Simulation summary

crystal & symmetry & system & functional & result & expt. \\
\hline
Mg$_2$PbAs$_2$ & P-3m1, No. 164 & - & r²SCAN+rVV10 & density 5.55 g/cm³; energy above competing phases 10 meV/atom; cohesive energy 3.12 eV/atom & - \\
LaNi$_2$B$_6$ & Immm, No. 71 & - & DFT (r2SCAN) & density 6.27 g/cm³; energy above competing phases 190 meV/atom; cohesive energy 5.96 eV/atom; states at Fermi level 0.32 per eV per atom & - \\
TaPdAl & P-62c, No. 190 & - & DFT (r2SCAN) & density 10.90 g/cm³; cohesive energy 5.61 eV/atom; states at Fermi level 0.30 per eV per atom & - \\
ScCuSn & P6$_3$mc, No. 186 & treated as non-magnetic & DFT (r2SCAN) & density 6.59 g/cm³; cohesive energy 4.32 eV/atom; states at Fermi level 0.15 per eV per atom & - \\
CaCrP & P4/nmm & - & r²SCAN+rVV10 & density 3.58 g/cm³; energy above competing phases 28 meV/atom; cohesive energy 4.03 eV/atom; states at Fermi level 0.13 per eV per atom & - \\
CsCrVCl$_6$ & P3m1, No. 156 & - & r²SCAN+U+rVV10 & density 2.86 g/cm³; energy above competing phases 37 meV/atom & - \\
RbLiBeCl$_4$ & I-4, No. 82 & - & DFT-PBE & density 2.07 g/cm³; energy above competing phases 10 meV/atom; cohesive energy 3.45 eV/atom & - \\
NaBaPdH$_3$ & P6$_3$/mmc, No. 194 & - & DFT (r2SCAN) & density 4.64 g/cm³; energy above competing phases -8 meV/atom; cohesive energy 2.88 eV/atom & - \\
LiMnF$_4$ & P4$_2$/mmc, No. 131 & - & r²SCAN+U & density 1.57 g/cm³; energy above competing phases 192 meV/atom & - \\
strontium metaniobate & Amm2, No. 38 & - & DFT (r2SCAN) & density 4.93 g/cm³; energy above competing phases 40 meV/atom; cohesive energy 6.61 eV/atom & SrNb2O6 (monoclinic, P21/c): density = 5.11 g/cm³ (298 K) \\
CrNbO4 & Cmmm & - & r²SCAN+U & density 5.33 g/cm³; energy above competing phases 29 meV/atom & - \\
K2PdBr2F2 & Cmmm & - & r²SCAN+rVV10 & density 3.91 g/cm³; energy above competing phases 24 meV/atom; cohesive energy 3.42 eV/atom & - \\
TaTcTe4 & Pc & - & r²SCAN+rVV10 & density 8.33 g/cm³; cohesive energy 4.55 eV/atom & - \\
Zr$_3$ZnN & Cmcm, No. 63 & - & DFT (r2SCAN) & density 6.85 g/cm³; energy above competing phases -55 meV/atom; cohesive energy 5.68 eV/atom; states at Fermi level 0.67 per eV per atom & - \\
RbBiAl2O6 & C2/m & - & r²SCAN+rVV10 & density 4.73 g/cm³; energy above competing phases 107 meV/atom; cohesive energy 5.03 eV/atom & - \\
ZrReTe & P4/nmm, No. 129 & - & r²SCAN+rVV10 & density 10.28 g/cm³; energy above competing phases 421 meV/atom; cohesive energy 5.82 eV/atom; states at Fermi level 0.46 per eV per atom & - \\
BaCdSi4S10 & I-4 & - & r²SCAN+rVV10 & density 2.46 g/cm³; energy above competing phases 63 meV/atom; cohesive energy 4.32 eV/atom & - \\
FeRh$_3$ & Pm-3m, No. 221 & - & DFT (r2SCAN) & density 11.22 g/cm³; states at Fermi level 0.894 per eV per atom & - \\
Li$_2$BaGeS$_4$ & I-42m, No. 121 & - & r²SCAN+rVV10 & density 3.28 g/cm³; energy above competing phases -24 meV/atom; cohesive energy 4.19 eV/atom & density = 3.303 g/cm³ (tetragonal, X-ray density) \\
Ga$_2$SiSe & I-42d, No. 122 & - & DFT-PBE & density 4.26 g/cm³; energy above competing phases 46 meV/atom; cohesive energy 3.36 eV/atom & - \\
Sr7V2O6(PO4)2P2 & P-3m1 & - & r²SCAN+U & density 3.98 g/cm³; energy above competing phases 58 meV/atom & - \\
Ba$_3$CuBeO$_5$ & P2$_1$/m, No. 11 & - & DFT (r2SCAN) & density 5.21 g/cm³; energy above competing phases 62 meV/atom; cohesive energy 5.21 eV/atom & - \\
Ti$_3$HgH$_3$ & Pm-3n, No. 223 & - & DFT-PBEsol & density 7.73 g/cm³; states at Fermi level 0.90 per eV per atom & - \\
KPt$_2$ScTe$_6$ & P-31m, No. 162 & - & r²SCAN+rVV10 & density 6.17 g/cm³; cohesive energy 3.96 eV/atom & - \\
Cs3NiO3 & Amm2 & - & DFT (r2SCAN) & density 4.82 g/cm³; energy above competing phases 31 meV/atom; cohesive energy 3.43 eV/atom & - \\
Al2SnO5 & C2/c & - & DFT (r2SCAN) & density 5.39 g/cm³; energy above competing phases 45 meV/atom; cohesive energy 5.80 eV/atom & - \\
Cs2Bi2Ga2O7 & P-3m1 & - & DFT (r2SCAN) & density 5.69 g/cm³; energy above competing phases -21 meV/atom; cohesive energy 4.16 eV/atom & - \\
carbon nitride & P1, No. 1 & - & r²SCAN+rVV10 & density 2.11 g/cm³; energy above competing phases 264 meV/atom; cohesive energy 5.81 eV/atom & C3N4 (cubic (c-C3N4), primitive): density = 2.62 g/cm³ (X-ray density, recovered to ambient, X-ray diffraction) \\
ZrRh7 & Fm-3m & - & DFT (r2SCAN) & density 11.69 g/cm³; energy above competing phases 4 meV/atom; cohesive energy 5.84 eV/atom; states at Fermi level 0.86 per eV per atom & - \\
Ba$_2$CaAs$_2$ & Ibam, No. 72 & - & DFT-PBE & density 4.27 g/cm³; energy above competing phases 19 meV/atom; cohesive energy 3.45 eV/atom & - \\
thallium selenate & C2, No. 5 & - & r²SCAN+rVV10 & density 7.25 g/cm³; energy above competing phases -44 meV/atom; cohesive energy 3.62 eV/atom & Tl2SeO4 (Pnma): density = 6.875 g/cm³ \\
KNaPd & P6$_3$/mmc, No. 194 & - & DFT (r2SCAN) & density 3.42 g/cm³; cohesive energy 1.91 eV/atom; states at Fermi level 0.024 per eV per atom & - \\